Computed values

According to WC, tetragonal BeCu2I4 (1 0 1) (#121) (15.8 Å slab) (remark: doubtful: it includes the strain energy of another functional's geometry) has a γ_surf of 0.1 J/m^2.
At the HSE12 level, the (010) surface of Cr4Ni (Fmmm) (7.7 Å film) (remark: doubtful: it includes the strain energy of another functional's geometry) shows a γ_surf of 3.4 J/m^2.
At the PET-OMat-S (machine-learned potential) level, orthorhombic Nb3AsP2 (1 0 0) (#43) (5.9 Å slab) shows a γ_surf of 2.0 J/m^2.
At the GGA-PBEsol level, the (100) surface of AuCuZn2 (Pmmn) (6.6 Å film) shows a γ_surf of 1.1 J/m^2.
According to GGA-PBEsol, cubic CoAgAl2 (1 1 0) (#225) (4.2 Å slab) has a γ_surf of 1.3 J/m^2.
According to PBEsol+D3, tetragonal SnTe3 (1 0 0) (#129) (6.6 Å slab) (remark: doubtful: it includes the strain energy of another functional's geometry) has a γ_surf of 0.6 J/m^2.
At the rev-vdW-DF2 level, the (100) surface of Zr4PtGa (I422) (10.0 Å film) (remark: doubtful: it includes the strain energy of another functional's geometry) shows a γ_surf of 2.1 J/m^2.
According to HISS, tetragonal Sc2Pd2Ag (1 0 0) (#127) (11.0 Å slab) (remark: doubtful: it includes the strain energy of another functional's geometry) has a γ_surf of 1.4 J/m^2.
At the DFT-LDA level, monoclinic K2HgTe2 (0 1 0) (#12) (14.1 Å slab) (remark: doubtful: it includes the strain energy of another functional's geometry) shows a γ_surf of 0.2 J/m^2.
According to r2SCAN+SOC, rhombohedral Sr2CuO2Br (11-20) (#166) (8.0 Å slab) (remark: doubtful: it includes the strain energy of another functional's geometry) has a γ_surf of 0.7 J/m^2.
At the r²SCAN level, the (001) surface of La4Zn2O (I4/mmm) (21.8 Å film) shows a γ_surf of 0.8 J/m^2.
According to r2SCAN+SOC, hexagonal TaSnSe2 (11-20) (#187) (8.5 Å slab) has a γ_surf of 0.8 J/m^2.